According to transition-state theory on r2SCAN+rVV10, the reaction N-H* + WF6 → N-WF5* + HF at a full inhibitor layer of acetylacetone (enol) (bound by Hacac + NH2* → C5H7O2* + NH3; 3.4 per nm²) on a-Si3N4 slab terminated by NH2 (4.3 nm⁻²) and NH (4.3 nm⁻²) (1.16 nm² slab cell, gas phase at 10 Pa) (remark: not checked against measurements; a structure isn't fully relaxed; from a constrained structure, not a true saddle; its edge-sharing tetrahedra may be unusually reactive; one patch of a glass that a learned potential made; the final products' energy is unknown; the slab has a lower form; with estimated vibrations) has a log10 of the net rate per site in s⁻¹ at 250 °C, ignoring competing reactions of -31.5, a log10 of the net rate per site in s⁻¹ at 400 °C, ignoring competing reactions of -24.2 and a log10 of the net rate per site in s⁻¹ at 550 °C, ignoring competing reactions of -19.6.

According to transition-state theory on optB88-vdW//r2SCAN+rVV10, the reaction [C2H3O2]* + Hf(NMe2)4 → NMe2* + [C2H3O2]Hf(NMe2)3* (Hf(NMe2)4 = tetrakis(dimethylamido)hafnium) at a full inhibitor layer of acetic acid (bound by AcOH → C2H3O2* + ½ H2; 7.6 per nm²) on clean ruthenium (0001) surface (1.57 nm² slab cell, gas phase at 10 Pa) (remark: not checked against measurements; from a constrained structure, not a true saddle; its electronic state is in doubt; the final products' energy is unknown; with estimated vibrations) has a log10 of the net rate per site in s⁻¹ at 150 °C, ignoring competing reactions of -59.3, a log10 of the net rate per site in s⁻¹ at 250 °C, ignoring competing reactions of -49.2 and a log10 of the net rate per site in s⁻¹ at 350 °C, ignoring competing reactions of -42.4.

According to transition-state theory on rev-vdW-DF2//r2SCAN+rVV10, the reaction [O]* + Mo(CO)6 → [O]Mo(CO)5* + CO at a full inhibitor layer of butanoic acid (bound by nPrCOOH → C4H7O* + O* + ½ H2; 3.9 per nm²) on clean molybdenum (110) surface (1.54 nm² slab cell, gas phase at 10 Pa) (remark: not checked against measurements; an unconfirmed saddle; the separated products may be too high; with estimated vibrations) has a log10 of the net rate per site in s⁻¹ at 150 °C, ignoring competing reactions of -21.7, a log10 of the net rate per site in s⁻¹ at 250 °C, ignoring competing reactions of -18.2 and a log10 of the net rate per site in s⁻¹ at 350 °C, ignoring competing reactions of -15.8.

According to transition-state theory on optB88-vdW//r2SCAN+rVV10, the reaction [O]* + MoCl5 → Cl* + [O]MoCl4 at a full inhibitor layer of butanoic acid (bound by nPrCOOH → C4H7O* + O* + ½ H2; 4.0 per nm²) on bare W(110) (1.48 nm² cell, gas at 10 Pa) (remark: not checked against measurements; an unconfirmed saddle; with estimated vibrations) has a log10 of the net rate per site in s⁻¹ at 250 °C, ignoring competing reactions of -2.7, a log10 of the net rate per site in s⁻¹ at 400 °C, ignoring competing reactions of -1.3 and a log10 of the net rate per site in s⁻¹ at 550 °C, ignoring competing reactions of -0.4.